Calculated properties

With DFT-r2SCAN, we obtain for TiSnO$_3$ (R3m, #160) a total magnetic moment per atom of 0.0 Bohr magnetons per atom.
With DFT-r2SCAN, we obtain for Zr6CCl12 (R-3) a total magnetic moment per atom of 0.0 Bohr magnetons per atom.